First-principles data

At the DFT-HSE06 level, PTeSe<sub>3</sub> [P2<sub>1</sub>/c, #14] shows a calculated band gap of 1.44 eV.
At the DFT-r2SCAN level, CoNaCs<sub>2</sub>H<sub>6</sub> [P-3m1, #164] shows a distance to the next valence band of 0.00 eV.
According to DFT-r2SCAN, FeCrP<sub>2</sub> [Pmn2<sub>1</sub>, #31] has a states at the Fermi level per eV per atom of its element (Cr 3d) of 0.42, a states at the Fermi level per eV per atom of its element (Fe 3d) of 0.63 and a states at the Fermi level per eV per atom of its element (P 3p) of 0.089.
At the DFT-r2SCAN level, RhRu<sub>2</sub>Ta [P4/mmm, #123] shows an electrons per atom (filled shells, Ta 5d) of 3.8, a band centre from the Fermi level (filled shells, Ta 5d) of -2.97 eV, an electrons per atom (filled shells, Ru 4d) of 7.2, a band centre from the Fermi level (filled shells, Ru 4d) of -2.64 eV, an electrons per atom (filled shells, Rh 4d) of 8.2 and a band centre from the Fermi level (filled shells, Rh 4d) of -3.07 eV.
According to r²SCAN+rVV10, RbGeCl<sub>3</sub> [P2<sub>1</sub>/m, #11] has a field gradient Vzz (Rb) of -1.29 ×10²¹ V/m², a field gradient's asymmetry (Rb) of 0.09, a quadrupole coupling size (Rb) of 4.17 MHz, a highest NQR line (Rb) of 2.09 MHz, a field gradient Vzz (Ge) of -11.4 ×10²¹ V/m² and a field gradient's asymmetry (Ge) of 0.09.
At the r²SCAN shifted to the HSE06 gap level, Gd2Ge2O7 [C2/m] shows a refractive index at 589 nm (at 5° from c) of 1.79, a refractive index at 589 nm (along b) of 1.82 and a refractive index at 589 nm (nearly perpendicular to the bc plane) of 1.84. Experimentally, Gd2Ge2O7 (phase not stated) has a refractive index of 1.922.
According to r²SCAN+rVV10, C<sub>8</sub>H<sub>6</sub>F<sub>8</sub>N<sub>4</sub>O<sub>8</sub> [P2<sub>1</sub>/c, #14] has a nearest neighbours (H–N) of 1.02 Å, a nearest neighbours (C–H) of 1.09 Å, a nearest neighbours (C–O) of 1.20 Å, a nearest neighbours (O–N) of 1.22 Å and a nearest neighbours (C–F) of 1.35 Å.
According to DFT-r2SCAN, ZnSeO4 [I-4] has a calculated band gap of 3.91 eV.
According to DFT-HSE06, Na<sub>3</sub>AsS<sub>4</sub> [P-42<sub>1</sub>c, #114] has a calculated least direct gap of 2.70 eV and a calculated band gap with spin-orbit coupling of 2.69 eV.
At the DFT-r2SCAN level, CdNi [Fd-3m, #227] shows a field gradient Vzz (Cd) of -7.39 ×10²¹ V/m² and a field gradient's asymmetry (Cd) of 0.93.
According to DFT-r2SCAN, Zr<sub>5</sub>Sc<sub>4</sub> [I4/mmm, #139] has a plasma frequency of 2.96 eV, a rms Fermi velocity of 2.44 ×10⁵ m/s, a resistivity times mean free path of 14.9 ×10⁻¹⁶ Ω m², a lowest plasma frequency of 2.89 eV, a highest plasma frequency of 2.99 eV and a resistivity times mean free path along best axis of 14.2 ×10⁻¹⁶ Ω m².
At the DFT-r2SCAN level, Zn<sub>8</sub>Cu<sub>3</sub>Ba<sub>3</sub> [Immm, #71] shows a states at the Fermi level of 0.51 per eV per atom.